With r²SCAN, we obtain for Ag2TaSbO6 (Fm-3m) (remark: has imaginary modes) a most negative phonon frequency of -150 cm⁻¹ and a maximum phonon frequency of 931 cm⁻¹.
Calculations on keatite (silicon dioxide) (P43212) with r²SCAN (remark: has imaginary modes) yield a most negative phonon frequency of -41 cm⁻¹, a maximum phonon frequency of 1285 cm⁻¹ and an ωLO,max at Γ of 1285 cm⁻¹.
With r²SCAN, we obtain for Cu10Mn2Sb4S13 (I-42m) (remark: has imaginary modes) a most negative phonon frequency of -42 cm⁻¹ and a maximum phonon frequency of 379 cm⁻¹.
With r²SCAN, we obtain for Cs2Cu3HfF12 (R-3m) (remark: has imaginary modes) a most negative phonon frequency of -27 cm⁻¹, a maximum phonon frequency of 600 cm⁻¹ and an ωLO,max at Γ of 596 cm⁻¹.
With r²SCAN, we obtain for Cs2NaHgF6 (Fm-3m) (remark: has imaginary modes) a most negative phonon frequency of -140 cm⁻¹.
Calculations on CaMgSi2P4 (I-4) with r²SCAN (remark: has imaginary modes) yield a most negative phonon frequency of -51 cm⁻¹, a maximum phonon frequency of 541 cm⁻¹ and an ωLO,max at Γ of 541 cm⁻¹.
Calculations on La3PtGa5O14 (P321) with r²SCAN (remark: has imaginary modes) yield a most negative phonon frequency of -16 cm⁻¹ and a maximum phonon frequency of 765 cm⁻¹.
Calculations on CuVO3 (Im-3) with r²SCAN (remark: has imaginary modes) yield a most negative phonon frequency of -108 cm⁻¹.
Calculations on Ba9Sn3N2 (P-3m1) with r²SCAN (remark: has imaginary modes) yield a most negative phonon frequency of -21 cm⁻¹.
With r2SCAN+U, we obtain for lead nickel tungstate (Fm-3m) (remark: has imaginary modes) a most negative phonon frequency of -130 cm⁻¹ and a maximum phonon frequency of 849 cm⁻¹.
With r2SCAN+rVV10, we obtain for CsSnPS4 (Pnma) (remark: has imaginary modes) a most negative phonon frequency of -39 cm⁻¹, a maximum phonon frequency of 601 cm⁻¹ and an ωLO,max at Γ of 599 cm⁻¹.
Calculations on Ba7Ca2Mn3V2O20 (R-3m) with r2SCAN+U (remark: has imaginary modes) yield a most negative phonon frequency of -23 cm⁻¹, a maximum phonon frequency of 949 cm⁻¹ and an ωLO,max at Γ of 946 cm⁻¹.
With r2SCAN+rVV10, we obtain for titanium diselenide (R-3m) (remark: has imaginary modes) a most negative phonon frequency of -62 cm⁻¹.
With r²SCAN, we obtain for SrBi2Ta2O9 (Aea2) (remark: has imaginary modes) a most negative phonon frequency of -66 cm⁻¹ and a maximum phonon frequency of 937 cm⁻¹.
Calculations on KMgPO4·H2O (Pmn21) with r²SCAN (remark: has imaginary modes) yield a most negative phonon frequency of -152 cm⁻¹, a maximum phonon frequency of 3601 cm⁻¹ and an ωLO,max at Γ of 3601 cm⁻¹.
With r²SCAN, we obtain for AgVF6 (C2/m) (remark: has imaginary modes) a most negative phonon frequency of -32 cm⁻¹, a maximum phonon frequency of 722 cm⁻¹ and an ωLO,max at Γ of 717 cm⁻¹.